At the r²SCAN+U level, NiCr₂GeO₆ (R3, No. 146) shows a phonon free energy at 50 K of 77 meV atom⁻¹, a phonon free energy at 100 K of 77 meV atom⁻¹, a phonon free energy at 200 K of 72 meV atom⁻¹, a phonon free energy at 298 K of 60 meV atom⁻¹, a phonon free energy at 600 K of -9 meV atom⁻¹ and a phonon free energy at 1000 K of -155 meV atom⁻¹.
According to HSE06, Ca₄N₂Te (Cmcm, No. 63) has an optical permittivity ε_opt of 6.01, a RI of 2.45, a birefringence of 0.040, a sub-gap reflectivity R of 0.177 and an αe of 22.2 Å³ per formula unit.
According to r2SCAN, Ba₃Cu₃Sc₄O₁₂ (I4/mcm, No. 140) (at 300 K) has a lattice thermal conductivity of 2.4 W/m-K, a lattice thermal conductivity κl in the absence of isotopic disorder of 2.4 W/m-K, a lattice thermal conductivity κL for 100 nm grains of 1.9 W/m-K, a thermal diffusivity of the lattice of 0.94 mm²/s, a constant-volume volumetric heat capacity ρc_v of 2.50 MJ/(m³ K) and an anharmonic phonon linewidth as a percentage of phonon frequency (weighted by heat capacity) of 2.4.
At the r²SCAN + spin-orbit coupling level, holes in Bi₃AsS₃ (P2₁/m, No. 11) (remark: The undoped crystal's own electrons and holes change the coefficient by 10 μV/K or more up to 10¹⁹ per cm³ at 300 K, up to 10²⁰ at 600 K and up to 10²⁰ at 900 K, and the second set's often at heavier doping and lower temperature too. Those values hang on the gap, and on giving electrons and holes the same relaxation time. r2SCAN usually makes a gap too narrow. HSE06 gives these bands a gap of 0.05 eV) shows a S (300 K, doping 1e+18 cm⁻³) of 88 uV/K, a S (300 K, doping 1e+19 cm⁻³) of 199 uV/K, a S (300 K, doping 1e+20 cm⁻³) of 91 uV/K and a S (300 K, doping 1e+21 cm⁻³) of 35 uV/K.
At the r²SCAN + spin-orbit coupling level, holes in SrAgTeF (P4/nmm, No. 129) shows a S (600 K, doping 1e+18 cm⁻³) of 580 uV/K, a S (600 K, doping 1e+19 cm⁻³) of 382 uV/K, a S (600 K, doping 1e+20 cm⁻³) of 196 uV/K and a S (600 K, doping 1e+21 cm⁻³) of 86 uV/K.
At the r2SCAN level, HZO (I4₁md, No. 109) shows a largest electro-optic tensor element rij of 0.03 pm/V, a largest EO figure of merit n³r of 0.34 pm/V and a maximum n³r/ε with ε along the applied field of 0.02 pm/V.
According to r2SCAN, spinel cadmium indate has a √⟨u²⟩ per Cartesian component for Cd at 0 K of 0.038 Å, a √⟨u²⟩ per Cartesian component for In at 0 K of 0.033 Å and a √⟨u²⟩ per Cartesian component for O at 0 K of 0.054 Å.
At the r2SCAN level, 57R-silicon carbide (R3m, No. 160) (remark: signs depend on the cell's orientation) shows a piezoelectric polarisation per unit strain, e15 of 0.03 C/m2, a piezoelectric polarisation per unit strain, e22 of 0.00 C/m2, a piezoelectric polarisation per unit strain, e31 of 0.00 C/m2 and a piezoelectric polarisation per unit strain, e33 of 0.03 C/m2.